Simulation summary

| Crystal | Space group | Functional | Remark | Result |
|---|---|---|---|---|
| Cr3Pt5 | Cmmm | DFT (r2SCAN) | metallic, and in good metals electrons carry most of the heat | bulk over shear modulus 1.92; longitudinal sound speed 4.74 km/s; transverse sound speed 2.63 km/s; mean sound speed 2.93 km/s; Debye temperature 357 K; minimum lattice thermal conductivity 0.93 W/(m K) |
| Sr3Au3In8 | C2/m | DFT (r2SCAN) | - | resistivity times mean free path along worst axis 32.5 ×10⁻¹⁶ Ω m² |
| hexagonal Sc6MgBi2 | P-62m, hexagonal | DFT (r2SCAN) | - | permittivity at 633 nm (ε1) 0.72; permittivity at 633 nm (ε2) 12 |
| RuPS | P21/c | hybrid DFT (HSE06) | - | calculated least direct gap 1.82 eV; calculated band gap with spin-orbit coupling 1.23 eV |
| monoclinic SrAg2In2 | C2/m, monoclinic | DFT (r2SCAN) | - | field gradient Vzz (Sr) -2.11 ×10²¹ V/m²; field gradient's asymmetry (Sr) 0.12; quadrupole coupling size (Sr) 15.5 MHz; highest NQR line (Sr) 2.59 MHz; field gradient Vzz (Ag) 6.78 ×10²¹ V/m²; field gradient's asymmetry (Ag) 0.58 |
| LaScZn2Ga2 | P-3m1 | DFT (r2SCAN) | - | colour CIELAB (L*) 77; colour CIELAB (a*) -2; colour CIELAB (b*) 5; colour CIELAB (C*) 6 |
| monoclinic NbIn | P2_1/m, monoclinic | DFT (r2SCAN) | - | permittivity at 633 nm (ε1) 7.7; permittivity at 633 nm (ε2) 24 |
| LaPtZn2 | Cmcm | DFT (r2SCAN) | - | volume 20 Å³ per atom |